With LAK with a full core hole on r²SCAN geometries, we obtain for an O atom (neighbours Ga at 1.91 Å (which has 5 O), In at 2.10 Å (6 O), In at 2.18 Å (6 O), In at 2.20 Å (6 O)) in a-In–Ga–Zn–O with cation ratio In:Ga:Zn = 3:2:1 (no defects, quench #5, broadening = 1 eV, energy calibrated to expt. ZnO peak) (remark: such values missed their lab check; a learned potential made the glass) an onset of the O K-edge absorption (where the cross-section reaches 0.25 Mb) of 532.26 eV, a centroid of the O K-edge absorption (over 528 to 548 eV) of 539.04 eV, a peak energy of the O K-edge absorption (1st of 3 peaks) of 534.2 eV, a peak energy of the O K-edge absorption (2nd of 3 peaks) of 539.1 eV and a peak energy of the O K-edge absorption (3rd of 3 peaks) of 542.6 eV. Calculations on an O atom (neighbours Ga at 1.93 Å (which has 3 O), In at 2.06 Å (5 O), In at 2.08 Å (4 O); 2.99 Å from the defect) at an O vacancy (charge 0; the missing O was bonded to 1 In, 1 Ga and 1 Zn; nearest metals Ga at 1.7 Å, Zn at 1.8 Å, Zn at 2.6 Å, In at 2.9 Å and Ga at 3.7 Å) in amorphous In-Ga-Zn oxide (In:Ga:Zn = 2:1:2) (1 eV broadening, energy scale calibrated to ZnO's measured peak) with r²SCAN with half a core hole (remark: such values missed their lab check; a learned potential made the glass) yield an onset of the O K-edge absorption (where the cross-section reaches 0.25 Mb) of 531.07 eV, a centroid of the O K-edge absorption (over 528 to 548 eV) of 538.36 eV, a peak energy of the O K-edge absorption (1st of 2 peaks) of 535.9 eV and a peak energy of the O K-edge absorption (2nd of 2 peaks) of 538.7 eV. With LAK with a full core hole on r²SCAN geometries, we obtain for an O atom (neighbours Ga at 1.86 Å (which has 4 O), Zn at 2.15 Å (5 O), In at 2.19 Å (5 O), In at 2.23 Å (6 O); 3.33 Å from the defect) at an O vacancy (charge 0; the missing O was bonded to 2 In and 2 Ga; nearest metals Ga at 1.7 Å, In at 1.9 Å, Ga at 2.6 Å, In at 2.7 Å and Ga at 3.6 Å) in a-In–Ga–Zn–O with cation ratio In:Ga:Zn = 2:3:1 (spectral broadening 1 eV, measured ZnO peak used as the energy calibration standard) (remark: such values missed their lab check; a learned potential made the glass) an onset of the O K-edge absorption (where the cross-section reaches 0.25 Mb) of 531.82 eV, a centroid of the O K-edge absorption (over 528 to 548 eV) of 538.55 eV, a peak energy of the O K-edge absorption (1st of 4 peaks) of 533.5 eV, a peak energy of the O K-edge absorption (2nd of 4 peaks) of 535.3 eV, a peak energy of the O K-edge absorption (3rd of 4 peaks) of 539.2 eV and a peak energy of the O K-edge absorption (4th of 4 peaks) of 546.2 eV. Calculations on an O atom (neighbours Ga at 1.87 Å (which has 4 O), Zn at 1.97 Å (4 O), Zn at 2.07 Å (5 O), In at 2.36 Å (6 O)) in a-In–Ga–Zn–O with cation ratio In:Ga:Zn = 2:2:1 (no defects, quench #7, broadening = 1 eV, energy calibrated to expt. ZnO peak) with LAK with a full core hole on r²SCAN geometries (remark: such values missed their lab check; a learned potential made the glass) yield an onset of the O K-edge absorption (where the cross-section reaches 0.25 Mb) of 532.55 eV, a centroid of the O K-edge absorption (over 528 to 548 eV) of 538.21 eV, a peak energy of the O K-edge absorption (1st of 2 peaks) of 535.5 eV and a peak energy of the O K-edge absorption (2nd of 2 peaks) of 536.8 eV. Calculations on an O atom (neighbours Zn at 1.88 Å (which has 4 O), Zn at 1.91 Å (4 O), Zn at 1.95 Å (5 O); 2.32 Å from the defect) at an O vacancy (charge 0; the missing O was bonded to 2 Ga and 2 Zn; nearest metals Ga at 1.4 Å, Ga at 1.6 Å, Zn at 2.1 Å, Zn at 2.6 Å and Ga at 3.4 Å) in amorphous Ga-Zn mixed oxide with a molar Ga-to-Zn ratio of 2:1 (spectral broadening 1 eV, measured ZnO peak used as the energy calibration standard) with r²SCAN with a full core hole (remark: such values missed their lab check; a learned potential made the glass) yield an onset of the O K-edge absorption (where the cross-section reaches 0.25 Mb) of 531.36 eV, a centroid of the O K-edge absorption (over 528 to 548 eV) of 538.82 eV, a peak energy of the O K-edge absorption (1st of 4 peaks) of 535.1 eV, a peak energy of the O K-edge absorption (2nd of 4 peaks) of 539.7 eV, a peak energy of the O K-edge absorption (3rd of 4 peaks) of 541.9 eV and a peak energy of the O K-edge absorption (4th of 4 peaks) of 545.7 eV. With LAK with a full core hole on r²SCAN geometries, we obtain for an O atom (neighbours Zn at 1.93 Å (which has 4 O), In at 2.07 Å (6 O), In at 2.12 Å (6 O)) in amorphous In-Zn mixed oxide with a molar In-to-Zn ratio of 1:3 (no defects, quench #5, broadening = 1 eV, energy calibrated to expt. ZnO peak) (remark: such values missed their lab check; a learned potential made the glass) an onset of the O K-edge absorption (where the cross-section reaches 0.25 Mb) of 531.43 eV, a centroid of the O K-edge absorption (over 528 to 548 eV) of 538.16 eV, a peak energy of the O K-edge absorption (1st of 5 peaks) of 533.6 eV, a peak energy of the O K-edge absorption (2nd of 5 peaks) of 536.8 eV, a peak energy of the O K-edge absorption (3rd of 5 peaks) of 539.6 eV and a peak energy of the O K-edge absorption (4th of 5 peaks) of 541.9 eV. Calculations on a random O atom in a-In–Ga–Zn–O with cation ratio In:Ga:Zn = 5:1:6 (without defects) with r²SCAN with a full core hole (remark: such values missed their lab check; a learned potential made the glass) yield an onset of the O K-edge absorption (where the cross-section reaches 0.25 Mb, with 1 eV broadening, calibrated to ZnO's measured peak, mean over the 10 sites where it's bonded to 3 In and 1 Zn) of 531.59 eV, an onset of the O K-edge absorption (where the cross-section reaches 0.25 Mb, with 1 eV broadening, calibrated to ZnO's measured peak, mean over the 3 sites where it's bonded to 4 In) of 531.46 eV, an onset of the O K-edge absorption (where the cross-section reaches 0.25 Mb, with 1 eV broadening, calibrated to ZnO's measured peak, mean over the 5 sites where it's bonded to 1 In, 1 Ga and 2 Zn) of 532.22 eV, an onset of the O K-edge absorption (where the cross-section reaches 0.25 Mb, with 1 eV broadening, calibrated to ZnO's measured peak, mean over the 3 sites where it's bonded to 1 In and 2 Zn) of 531.51 eV, an onset of the O K-edge absorption (where the cross-section reaches 0.25 Mb, with 1 eV broadening, calibrated to ZnO's measured peak, mean over the 7 sites where it's bonded to 1 In and 3 Zn) of 531.86 eV and an onset of the O K-edge absorption (where the cross-section reaches 0.25 Mb, with 1 eV broadening, calibrated to ZnO's measured peak, mean over the 3 sites where it's bonded to 4 Zn) of 532.11 eV. Calculations on an O atom (neighbours Ga at 1.88 Å (which has 4 O), Ga at 1.90 Å (5 O), Zn at 1.96 Å (4 O)) in a-In–Ga–Zn–O with cation ratio In:Ga:Zn = 2:1:3 (no defects, quench #3, broadening = 1 eV, energy calibrated to expt. ZnO peak) with r²SCAN with a full core hole (remark: such values missed their lab check; a learned potential made the glass) yield an onset of the O K-edge absorption (where the cross-section reaches 0.25 Mb) of 532.22 eV, a centroid of the O K-edge absorption (over 528 to 548 eV) of 538.81 eV, a peak energy of the O K-edge absorption (1st of 2 peaks) of 534.5 eV and a peak energy of the O K-edge absorption (2nd of 2 peaks) of 538.3 eV. Calculations on an O atom (neighbours In at 2.10 Å (which has 5 O), In at 2.12 Å (5 O), In at 2.30 Å (6 O), In at 2.31 Å (5 O); 2.43 Å from the defect) at an O vacancy (charge 0; the missing O was bonded to 4 In; nearest metals In at 1.9 Å, In at 2.3 Å, In at 2.5 Å, In at 2.7 Å and Zn at 3.1 Å) in amorphous In-Zn mixed oxide with a molar In-to-Zn ratio of 5:1 (spectral broadening 1 eV, measured ZnO peak used as the energy calibration standard) with LAK with a full core hole on r²SCAN geometries (remark: such values missed their lab check; a learned potential made the glass; it may ionize in a larger cell) yield an onset of the O K-edge absorption (where the cross-section reaches 0.25 Mb) of 531.30 eV, a centroid of the O K-edge absorption (over 528 to 548 eV) of 538.12 eV, a peak energy of the O K-edge absorption (1st of 3 peaks) of 533.0 eV, a peak energy of the O K-edge absorption (2nd of 3 peaks) of 535.5 eV and a peak energy of the O K-edge absorption (3rd of 3 peaks) of 539.7 eV. With r²SCAN with half a core hole, we obtain for an O atom (neighbours Zn at 1.96 Å (which has 4 O), Zn at 1.99 Å (4 O), In at 2.20 Å (5 O), In at 2.26 Å (6 O)) in amorphous In-Zn mixed oxide with a molar In-to-Zn ratio of 1:2 (no defects, quench #2, broadening = 1 eV, energy calibrated to expt. ZnO peak) (remark: such values missed their lab check; a learned potential made the glass) an onset of the O K-edge absorption (where the cross-section reaches 0.25 Mb) of 531.55 eV, a centroid of the O K-edge absorption (over 528 to 548 eV) of 538.39 eV, a peak energy of the O K-edge absorption (1st of 4 peaks) of 533.5 eV, a peak energy of the O K-edge absorption (2nd of 4 peaks) of 535.4 eV, a peak energy of the O K-edge absorption (3rd of 4 peaks) of 540.5 eV and a peak energy of the O K-edge absorption (4th of 4 peaks) of 543.4 eV. With LAK with a full core hole on r²SCAN geometries, we obtain for an O atom (of a hydroxyl; neighbours Ga at 1.90 Å (which has 4 O), Zn at 2.04 Å (4 O), Zn at 2.26 Å (5 O); H at 1.011 Å; 1.01 Å from the defect) at interstitial H (charge +1; as a hydroxyl; nearest metals Zn at 2.3 Å, Zn at 2.5 Å, Ga at 2.6 Å, Zn at 2.8 Å and Zn at 2.9 Å) in amorphous Ga-Zn mixed oxide with a molar Ga-to-Zn ratio of 1:2 (spectral broadening 1 eV, measured ZnO peak used as the energy calibration standard) (remark: such values missed their lab check; a learned potential made the glass) an onset of the O K-edge absorption (where the cross-section reaches 0.25 Mb) of 533.39 eV, a centroid of the O K-edge absorption (over 528 to 548 eV) of 539.77 eV, a peak energy of the O K-edge absorption (1st of 2 peaks) of 536.6 eV and a peak energy of the O K-edge absorption (2nd of 2 peaks) of 539.6 eV. With r²SCAN with half a core hole, we obtain for the mean spectrum of 8 random O atoms in InGaZnO4 in a low-density amorphous state at 5.53 g/cm³ (no defects, quench #6, broadening = 1 eV, energy calibrated to expt. ZnO peak) (remark: such values missed their lab check; a learned potential made the glass) an onset of the O K-edge absorption (where the cross-section reaches 0.25 Mb) of 532.14 eV, a centroid of the O K-edge absorption (over 528 to 548 eV) of 538.99 eV and a peak energy of the O K-edge absorption (the only peak) of 537.3 eV. With LAK with a full core hole on r²SCAN geometries, we obtain for an O atom (neighbours In at 2.03 Å (which has 4 O), In at 2.13 Å (6 O), In at 2.15 Å (5 O)) in amorphous In2O3 (no defects, quench #7, broadening = 1 eV, energy calibrated to expt. ZnO peak) (remark: such values missed their lab check; a learned potential made the glass) an onset of the O K-edge absorption (where the cross-section reaches 0.25 Mb) of 530.71 eV, a centroid of the O K-edge absorption (over 528 to 548 eV) of 538.25 eV, a peak energy of the O K-edge absorption (1st of 3 peaks) of 533.0 eV, a peak energy of the O K-edge absorption (2nd of 3 peaks) of 539.3 eV and a peak energy of the O K-edge absorption (3rd of 3 peaks) of 545.8 eV. Calculations on an O atom (neighbours Ga at 1.89 Å (which has 4 O), Ga at 1.94 Å (5 O), Zn at 1.99 Å (3 O), Zn at 2.18 Å (4 O); 2.5 Å from the defect) at an O vacancy (charge 0; the missing O was bonded to 1 Ga and 3 Zn; nearest metals Zn at 1.5 Å, Ga at 1.7 Å, Zn at 1.8 Å, Zn at 2.5 Å and Ga at 3.3 Å) in amorphous Ga-Zn mixed oxide with a molar Ga-to-Zn ratio of 1:1 (spectral broadening 1 eV, measured ZnO peak used as the energy calibration standard) with r²SCAN with a full core hole (remark: such values missed their lab check; a learned potential made the glass) yield an onset of the O K-edge absorption (where the cross-section reaches 0.25 Mb) of 532.78 eV, a centroid of the O K-edge absorption (over 528 to 548 eV) of 539.00 eV, a peak energy of the O K-edge absorption (1st of 3 peaks) of 534.4 eV, a peak energy of the O K-edge absorption (2nd of 3 peaks) of 538.5 eV and a peak energy of the O K-edge absorption (3rd of 3 peaks) of 544.4 eV. Calculations on an O atom (neighbours Ga at 1.87 Å (which has 5 O), Ga at 2.06 Å (5 O), In at 2.24 Å (5 O), In at 2.51 Å (6 O)) in amorphous In-Ga mixed oxide with a molar In-to-Ga ratio of 1:2 (no defects, quench #5, broadening = 1 eV, energy calibrated to expt. ZnO peak) with LAK with a full core hole on r²SCAN geometries (remark: such values missed their lab check; a learned potential made the glass) yield an onset of the O K-edge absorption (where the cross-section reaches 0.25 Mb) of 532.25 eV, a centroid of the O K-edge absorption (over 528 to 548 eV) of 538.28 eV, a peak energy of the O K-edge absorption (1st of 2 peaks) of 535.7 eV and a peak energy of the O K-edge absorption (2nd of 2 peaks) of 537.5 eV. With r²SCAN with half a core hole, we obtain for the O atom (of those within 4 Å) whose 1s level changes most at an O vacancy (charge 0) in amorphous In-Zn oxide (In:Zn = 1:1) (remark: such values missed their lab check; a learned potential made the glass; some sites may ionize in a larger cell; some sites aren't minima in HSE06; some sites include a lasting rearrangement of the glass) an onset of the O K-edge absorption (where the cross-section reaches 0.25 Mb, with 1 eV broadening, calibrated to ZnO's measured peak, mean over the 7 sites where it's bonded to 1 In and 3 Zn) of 531.56 eV, a centroid of the O K-edge absorption (over 528 to 548 eV, with 1 eV broadening, calibrated to ZnO's measured peak, mean over 25 sites) of 538.44 eV, a centroid of the O K-edge absorption (over 528 to 548 eV, with 1 eV broadening, calibrated to ZnO's measured peak, lowest of 25 sites) of 537.98 eV, a centroid of the O K-edge absorption (over 528 to 548 eV, with 1 eV broadening, calibrated to ZnO's measured peak, highest of 25 sites) of 538.97 eV, a scatter (1σ) of the centroid of the O K-edge absorption (over 25 sites) of 0.27 eV and a centroid of the O K-edge absorption (over 528 to 548 eV, with 1 eV broadening, calibrated to ZnO's measured peak, mean over the 10 sites where it's bonded to 2 In and 2 Zn) of 538.34 eV. Calculations on an O atom (neighbours Zn at 1.84 Å (which has 4 O), Zn at 1.92 Å (4 O), Zn at 1.92 Å (4 O)) in amorphous Ga-Zn oxide (Ga:Zn = 1:5) (defect-free, quenched sample 4, 1 eV broadening, energy scale calibrated to ZnO's measured peak) with LAK with a full core hole on r²SCAN geometries (remark: such values missed their lab check; a learned potential made the glass) yield an onset of the O K-edge absorption (where the cross-section reaches 0.25 Mb) of 531.52 eV, a centroid of the O K-edge absorption (over 528 to 548 eV) of 538.56 eV, a peak energy of the O K-edge absorption (1st of 4 peaks) of 533.6 eV, a peak energy of the O K-edge absorption (2nd of 4 peaks) of 535.5 eV, a peak energy of the O K-edge absorption (3rd of 4 peaks) of 542.9 eV and a peak energy of the O K-edge absorption (4th of 4 peaks) of 547.0 eV. Calculations on an O atom (neighbours Zn at 2.01 Å (which has 5 O), In at 2.11 Å (5 O), In at 2.12 Å (5 O), Ga at 2.15 Å (5 O); 2.77 Å from the defect) at an O vacancy (charge +2; the missing O was bonded to 2 In and 1 Ga; nearest metals In at 2.3 Å, In at 2.3 Å, Ga at 2.4 Å, Zn at 2.6 Å and Zn at 3.4 Å) in amorphous In-Ga-Zn oxide (In:Ga:Zn = 4:2:3) (1 eV broadening, energy scale calibrated to ZnO's measured peak) with LAK with a full core hole on r²SCAN geometries (remark: such values missed their lab check; a learned potential made the glass) yield an onset of the O K-edge absorption (where the cross-section reaches 0.25 Mb) of 531.59 eV, a centroid of the O K-edge absorption (over 528 to 548 eV) of 538.58 eV, a peak energy of the O K-edge absorption (1st of 4 peaks) of 533.3 eV, a peak energy of the O K-edge absorption (2nd of 4 peaks) of 536.3 eV, a peak energy of the O K-edge absorption (3rd of 4 peaks) of 539.0 eV and a peak energy of the O K-edge absorption (4th of 4 peaks) of 543.4 eV. Calculations on an O atom (neighbours In at 2.00 Å (which has 5 O), In at 2.04 Å (6 O), In at 2.19 Å (6 O)) in amorphous In-Ga mixed oxide with a molar In-to-Ga ratio of 2:1 (no defects, quench #8, broadening = 1 eV, energy calibrated to expt. ZnO peak) with r²SCAN with half a core hole (remark: such values missed their lab check; a learned potential made the glass) yield an onset of the O K-edge absorption (where the cross-section reaches 0.25 Mb) of 531.52 eV, a centroid of the O K-edge absorption (over 528 to 548 eV) of 538.54 eV, a peak energy of the O K-edge absorption (1st of 5 peaks) of 533.2 eV, a peak energy of the O K-edge absorption (2nd of 5 peaks) of 536.0 eV, a peak energy of the O K-edge absorption (3rd of 5 peaks) of 537.5 eV and a peak energy of the O K-edge absorption (4th of 5 peaks) of 539.2 eV. Calculations on an O atom (neighbours Zn at 1.99 Å (which has 4 O), Zn at 2.04 Å (4 O), In at 2.11 Å (4 O), In at 2.23 Å (6 O)) in a-In–Ga–Zn–O with cation ratio In:Ga:Zn = 2:1:1 (no defects, quench #8, broadening = 1 eV, energy calibrated to expt. ZnO peak) with LAK with a full core hole on r²SCAN geometries (remark: such values missed their lab check; a learned potential made the glass) yield an onset of the O K-edge absorption (where the cross-section reaches 0.25 Mb) of 532.21 eV, a centroid of the O K-edge absorption (over 528 to 548 eV) of 538.03 eV and a peak energy of the O K-edge absorption (the only peak) of 535.2 eV. Calculations on an O atom (neighbours Ga at 1.87 Å (which has 4 O), Zn at 2.07 Å (5 O), In at 2.18 Å (5 O), In at 2.18 Å (6 O)) in amorphous In-Ga-Zn oxide (In:Ga:Zn = 10:1:1) (defect-free, quenched sample 5, 1 eV broadening, energy scale calibrated to ZnO's measured peak) with r²SCAN with a full core hole (remark: such values missed their lab check; a learned potential made the glass) yield an onset of the O K-edge absorption (where the cross-section reaches 0.25 Mb) of 532.51 eV, a centroid of the O K-edge absorption (over 528 to 548 eV) of 538.63 eV, a peak energy of the O K-edge absorption (1st of 3 peaks) of 535.7 eV, a peak energy of the O K-edge absorption (2nd of 3 peaks) of 545.3 eV and a peak energy of the O K-edge absorption (3rd of 3 peaks) of 547.1 eV. With LAK with a full core hole on r²SCAN geometries, we obtain for an O atom (neighbours Ga at 1.86 Å (which has 4 O), Ga at 1.88 Å (4 O), Ga at 1.89 Å (5 O)) in a-In–Ga–Zn–O with cation ratio In:Ga:Zn = 1:4:1 (no defects, quench #4, broadening = 1 eV, energy calibrated to expt. ZnO peak) (remark: such values missed their lab check; a learned potential made the glass) an onset of the O K-edge absorption (where the cross-section reaches 0.25 Mb) of 532.97 eV, a centroid of the O K-edge absorption (over 528 to 548 eV) of 538.80 eV, a peak energy of the O K-edge absorption (1st of 2 peaks) of 534.7 eV and a peak energy of the O K-edge absorption (2nd of 2 peaks) of 537.1 eV. Calculations on an O atom (neighbours Zn at 1.94 Å (which has 4 O), Zn at 2.02 Å (4 O), In at 2.11 Å (5 O), In at 2.31 Å (5 O); 2.4 Å from the defect) at an O vacancy (charge +2; the missing O was bonded to 2 In and 2 Zn; nearest metals Zn at 2.3 Å, Zn at 2.4 Å, In at 2.4 Å, In at 2.7 Å and Zn at 2.9 Å) in amorphous In-Zn mixed oxide with a molar In-to-Zn ratio of 1:5 (spectral broadening 1 eV, measured ZnO peak used as the energy calibration standard) with LAK with a full core hole on r²SCAN geometries (remark: such values missed their lab check; a learned potential made the glass) yield an onset of the O K-edge absorption (where the cross-section reaches 0.25 Mb) of 531.79 eV, a centroid of the O K-edge absorption (over 528 to 548 eV) of 538.37 eV, a peak energy of the O K-edge absorption (1st of 3 peaks) of 533.6 eV, a peak energy of the O K-edge absorption (2nd of 3 peaks) of 539.0 eV and a peak energy of the O K-edge absorption (3rd of 3 peaks) of 542.5 eV. With r²SCAN with half a core hole, we obtain for an O atom (neighbours Ga at 1.89 Å (which has 4 O), Ga at 1.92 Å (5 O), Ga at 1.94 Å (5 O)) in amorphous Ga-Zn mixed oxide with a molar Ga-to-Zn ratio of 5:1 (no defects, quench #7, broadening = 1 eV, energy calibrated to expt. ZnO peak) (remark: such values missed their lab check; a learned potential made the glass) an onset of the O K-edge absorption (where the cross-section reaches 0.25 Mb) of 532.81 eV, a centroid of the O K-edge absorption (over 528 to 548 eV) of 539.28 eV, a peak energy of the O K-edge absorption (1st of 3 peaks) of 534.5 eV, a peak energy of the O K-edge absorption (2nd of 3 peaks) of 539.7 eV and a peak energy of the O K-edge absorption (3rd of 3 peaks) of 545.1 eV. Calculations on an O atom (neighbours Ga at 1.84 Å (which has 4 O), Zn at 2.01 Å (4 O), In at 2.11 Å (6 O), In at 2.59 Å (7 O)) in amorphous In-Ga-Zn oxide (In:Ga:Zn = 1:2:1) (defect-free, quenched sample 7, 1 eV broadening, energy scale calibrated to ZnO's measured peak) with r²SCAN with a full core hole (remark: such values missed their lab check; a learned potential made the glass) yield an onset of the O K-edge absorption (where the cross-section reaches 0.25 Mb) of 532.35 eV, a centroid of the O K-edge absorption (over 528 to 548 eV) of 538.46 eV, a peak energy of the O K-edge absorption (1st of 2 peaks) of 534.1 eV and a peak energy of the O K-edge absorption (2nd of 2 peaks) of 537.8 eV. With r²SCAN with a full core hole, we obtain for an O atom (of a hydroxyl; neighbours Zn at 1.98 Å (which has 4 O), Zn at 2.15 Å (5 O), In at 2.33 Å (6 O); H at 0.983 Å; 0.98 Å from the defect) at interstitial H (charge +1; as a hydroxyl; nearest metals Zn at 2.4 Å, Zn at 2.4 Å, Zn at 2.5 Å, In at 2.8 Å and Ga at 2.8 Å) in amorphous In-Ga-Zn oxide (In:Ga:Zn = 1:3:6) (1 eV broadening, energy scale calibrated to ZnO's measured peak) (remark: such values missed their lab check; a learned potential made the glass; includes a lasting rearrangement of the glass) an onset of the O K-edge absorption (where the cross-section reaches 0.25 Mb) of 533.61 eV, a centroid of the O K-edge absorption (over 528 to 548 eV) of 539.22 eV, a peak energy of the O K-edge absorption (1st of 2 peaks) of 536.4 eV and a peak energy of the O K-edge absorption (2nd of 2 peaks) of 539.1 eV. With LAK with a full core hole on r²SCAN geometries, we obtain for a hydroxyl's O at interstitial H (charge +1) in a-In–Ga–Zn–O with cation ratio In:Ga:Zn = 3:1:1 (remark: such values missed their lab check; a learned potential made the glass; some sites aren't minima in HSE06; some sites include a lasting rearrangement of the glass) an onset of the O K-edge absorption (where the cross-section reaches 0.25 Mb, with 1 eV broadening, calibrated to ZnO's measured peak, mean over 32 sites) of 533.33 eV, an onset of the O K-edge absorption (where the cross-section reaches 0.25 Mb, with 1 eV broadening, calibrated to ZnO's measured peak, lowest of 32 sites) of 532.31 eV, an onset of the O K-edge absorption (where the cross-section reaches 0.25 Mb, with 1 eV broadening, calibrated to ZnO's measured peak, highest of 32 sites) of 534.08 eV, a scatter (1σ) of the onset of the O K-edge absorption (over 32 sites) of 0.40 eV, an onset of the O K-edge absorption (where the cross-section reaches 0.25 Mb, with 1 eV broadening, calibrated to ZnO's measured peak, mean over the 5 sites where it's bonded to 2 In and 1 Zn) of 533.30 eV and an onset of the O K-edge absorption (where the cross-section reaches 0.25 Mb, with 1 eV broadening, calibrated to ZnO's measured peak, mean over the 13 sites where it's bonded to 3 In) of 533.28 eV. With LAK with a full core hole on r²SCAN geometries, we obtain for an O atom (of a hydroxyl; neighbours Ga at 2.12 Å (which has 5 O), In at 2.19 Å (6 O), In at 2.29 Å (6 O); H at 0.986 Å; 0.99 Å from the defect) at interstitial H (charge +1; as a hydroxyl; nearest metals Ga at 2.7 Å, Ga at 2.7 Å, In at 2.8 Å, In at 2.8 Å and In at 3.0 Å) in a-In–Ga–Zn–O with cation ratio In:Ga:Zn = 4:1:1 (spectral broadening 1 eV, measured ZnO peak used as the energy calibration standard) (remark: such values missed their lab check; a learned potential made the glass) an onset of the O K-edge absorption (where the cross-section reaches 0.25 Mb) of 533.45 eV, a centroid of the O K-edge absorption (over 528 to 548 eV) of 539.63 eV, a peak energy of the O K-edge absorption (1st of 2 peaks) of 535.1 eV and a peak energy of the O K-edge absorption (2nd of 2 peaks) of 539.4 eV. With LAK with a full core hole on r²SCAN geometries, we obtain for an O atom (neighbours Zn at 1.93 Å (which has 5 O), Ga at 1.94 Å (3 O), Zn at 2.10 Å (4 O), Zn at 2.10 Å (4 O); 3.27 Å from the defect) at an O vacancy (charge 0; the missing O was bonded to 2 Ga and 2 Zn; nearest metals Zn at 1.5 Å, Ga at 1.5 Å, Zn at 2.3 Å, Ga at 2.3 Å and Ga at 3.5 Å) in a-In–Ga–Zn–O with cation ratio In:Ga:Zn = 1:3:2 (spectral broadening 1 eV, measured ZnO peak used as the energy calibration standard) (remark: such values missed their lab check; a learned potential made the glass) an onset of the O K-edge absorption (where the cross-section reaches 0.25 Mb) of 532.03 eV, a centroid of the O K-edge absorption (over 528 to 548 eV) of 538.56 eV, a peak energy of the O K-edge absorption (1st of 2 peaks) of 534.9 eV and a peak energy of the O K-edge absorption (2nd of 2 peaks) of 544.2 eV. Calculations on an O atom (of a hydroxyl; neighbours Ga at 1.85 Å (which has 4 O), Zn at 2.20 Å (4 O), In at 2.22 Å (5 O); H at 1.015 Å; 1.01 Å from the defect) at interstitial H (charge +1; as a hydroxyl; nearest metals Ga at 2.5 Å, In at 2.7 Å, Zn at 2.7 Å, Zn at 2.7 Å and Zn at 2.9 Å) in a-In–Ga–Zn–O with cation ratio In:Ga:Zn = 1:1:2 (spectral broadening 1 eV, measured ZnO peak used as the energy calibration standard) with r²SCAN with a full core hole (remark: such values missed their lab check; a learned potential made the glass) yield an onset of the O K-edge absorption (where the cross-section reaches 0.25 Mb) of 533.37 eV, a centroid of the O K-edge absorption (over 528 to 548 eV) of 539.97 eV and a peak energy of the O K-edge absorption (the only peak) of 539.4 eV. Calculations on an O atom (neighbours Ga at 1.81 Å (which has 4 O), Zn at 2.00 Å (4 O), In at 2.22 Å (6 O)) in a-In–Ga–Zn–O with cation ratio In:Ga:Zn = 3:1:2 (no defects, quench #5, broadening = 1 eV, energy calibrated to expt. ZnO peak) with LAK with a full core hole on r²SCAN geometries (remark: such values missed their lab check; a learned potential made the glass) yield an onset of the O K-edge absorption (where the cross-section reaches 0.25 Mb) of 531.66 eV, a centroid of the O K-edge absorption (over 528 to 548 eV) of 538.70 eV, a peak energy of the O K-edge absorption (1st of 4 peaks) of 533.2 eV, a peak energy of the O K-edge absorption (2nd of 4 peaks) of 535.3 eV, a peak energy of the O K-edge absorption (3rd of 4 peaks) of 537.7 eV and a peak energy of the O K-edge absorption (4th of 4 peaks) of 546.5 eV. Calculations on an O atom (neighbours Ga at 1.85 Å (which has 5 O), Ga at 1.88 Å (5 O), Ga at 1.94 Å (4 O); 2.62 Å from the defect) at an O vacancy (charge 0; the missing O was bonded to 3 Ga; nearest metals Ga at 1.5 Å, Ga at 1.6 Å, Ga at 2.1 Å, Ga at 3.3 Å and Ga at 3.4 Å) in amorphous In-Ga mixed oxide with a molar In-to-Ga ratio of 1:5 (spectral broadening 1 eV, measured ZnO peak used as the energy calibration standard) with r²SCAN with a full core hole (remark: such values missed their lab check; a learned potential made the glass) yield an onset of the O K-edge absorption (where the cross-section reaches 0.25 Mb) of 532.26 eV, a centroid of the O K-edge absorption (over 528 to 548 eV) of 539.11 eV, a peak energy of the O K-edge absorption (1st of 5 peaks) of 534.0 eV, a peak energy of the O K-edge absorption (2nd of 5 peaks) of 535.7 eV, a peak energy of the O K-edge absorption (3rd of 5 peaks) of 538.3 eV and a peak energy of the O K-edge absorption (4th of 5 peaks) of 541.3 eV.